Compound; Case; Theory; Remark; Result
bare m-ZrO2(001) surface; etch step Br2(g) → Br (on 1 O) + Br (on 2 Zr), with the surface's O-Zr and Zr-O formed, and O-Zr and Zr-O parted (Br2 breaking its Br-Br bond), 1.07 nm² cell; HSE06-D3(BJ)//r2SCAN+rVV10; "not checked against measurements; a higher saddle may lie on the way; the saddle covers only a later part of the step; the saddle covers only part of the step; the saddle may be that of another motion; the surface is metastable, as it has a lower form"; backward reaction barrier 0.18 eV
clean GaP(110) slab; etch step COF2(g) → COF (on 1 P) + F (on 1 Ga) (COF2 breaking its C-F bond), 1.25 nm² cell; r2SCAN+rVV10; "not checked against measurements; the path starts from an adduct; the saddle covers only a later part of the step; the saddle covers only part of the step"; backward reaction barrier 0.59 eV
Si(110), with one F on each top Si atom; "etch step (*Si)(*SiF)SiF2 + F2(g) → (*Si)SiF3 + *SiF2 (F2 breaking the Si-Si chain bond; once the site has reacted with 1 F2), 1.25 nm² cell"; HSE06-D3(BJ)//r2SCAN+rVV10; "r2SCAN+rVV10 missed its lab check on barriers; a ligand bridges two atoms, which the equation doesn't show; a lower path may exist; for an etchant aimed at that atom, though a free one may go elsewhere; the molecule's second half may instead land elsewhere or escape"; ΔE‡_rev 7.06 eV
clean (10-10) facet of wurtzite-structure ZnO; ligand transfer O* + BF3 → O-BF2* + F*, which hands F to a top Zn atom (originally bonded to 3 O), 1.34 nm² cell; rev-vdW-DF2//r2SCAN+rVV10; "not checked against measurements; a higher saddle may lie on the way; the saddle covers only part of the step"; backward reaction barrier 0.12 eV
monoclinic HfO2(-111) hydroxylated to 2.3 terminal OH/nm² and 2.3 bridging OH/nm²; "reaction O-H* + O-SiH(NMe2)2* → (O)2SiH(NMe2)* + HNMe2 (later ligand exchange; following O-H* + SiH(NMe2)3 → O-SiH(NMe2)2* + HNMe2; the grafted Si is bonded to one O of the surface), 1.31 nm² cell"; HSE06-D3(BJ)//r2SCAN+rVV10; "r2SCAN+rVV10 missed its lab check on barriers; a higher saddle may lie on the way; other bonds change too; the by-product is still bonded"; E(TS) − E(adsorbed products) 0.15 eV
clean GaAs(001) with the c(4×4)β reconstruction; reaction Sb(CH3)3(g) → Sb(CH3)2* + CH3* (dissociative adsorption) at the two atoms of one dimer (bare As and bare As), the dimer is the middle one of its block, 1.28 nm² cell; r2SCAN+rVV10; "this method missed its lab check on barriers; one fragment hasn't reached its own site; other bonds change too"; backward reaction barrier 1.50 eV
bare Cu2O(111); "etch step *Cu + *OH + HCl(g) → *Cu-Cl + H2O(g) (HCl turning OH into H2O; once the site has reacted with 1 HCl), 1.24 nm² cell"; r2SCAN+rVV10; "not checked against measurements; a barrierless path may exist; a higher saddle may lie on the way; other bonds change too; the saddle covers only a later part of the step; the saddle covers only part of the step; the surface is metastable, as it has a lower form"; E(TS) − E(adsorbed products) 0.97 eV
low-cristobalite SiO2(101) with 4.9 F per nm²; "etch step (*O)2SiF2 + H(g) → (*O)SiHF2 + *O• (H• breaking the Si-O back bond, from the Si side; once the site has reacted with 1 HF), 1.63 nm² cell"; HSE06-D3(BJ)//r2SCAN+rVV10 with a ωB97M-V cluster correction; "r2SCAN+rVV10 missed its lab check on barriers; semilocal DFT tends to lower or remove radicals' barriers"; backward reaction barrier 0.94 eV
O_3≡Si• defect near the SiO2/Si(001) interface (model 4); 3.8 Å into the amorphous SiO2 from interface 1, total charge +1, reaction: Si-H + H on an anion → bare Si + H2; HSE; "one path at one site in one model; the bonds that change differ from those named; this method missed its lab check"; activation energy for the reverse reaction, E_a,r 0.81 eV
threefold-coordinated As with a dangling bond, bonded to one As, one Ga and one In, near the interface of Al2O3 on the As-terminated In0.5Ga0.5As(001) surface; 1.4 Å into the In0.5Ga0.5As from interface 2, the lower As-terminated (001) face of In0.5Ga0.5As against Al2O3, total charge 0, reaction: among the atoms of As-H + HF, a step that breaks As-H, As-H and Al-F and forms As-F and H-H; HISS; "one path at one site in one model; a more direct path may be much lower; an end point may not be fully relaxed; more than one step, with one saddle converged; the path dips below its end; not checked against measurements"; activation energy for the reverse reaction, E_a,r 0.21 eV
α-Al2O3(0001) covered by 5.1 terminal OH and 5.1 bridging OH groups per nm²; etch step *Al + *OH + HCl(g) → *Al-Cl + H2O(g) (HCl turning OH into H2O), 1.37 nm² cell; r2SCAN+rVV10; "not checked against measurements; a barrierless path may exist; a higher saddle may lie on the way; the saddle covers only a later part of the step; the saddle covers only part of the step"; E(TS) − E(adsorbed products) 0.45 eV
In dangling bond with two As and two O back-bonds close to the interface between Al2O3 and the In-terminated InAs(001) surface; 1.0 Å into the InAs from interface 1, the upper cation-terminated (001) face of InAs against Al2O3, total charge +1, reaction: In-H + H on an anion → bare In + H2; r²SCAN; "one path at one site in one model; may include a change elsewhere in the stack; not checked against measurements"; activation energy for the reverse reaction, E_a,r 1.25 eV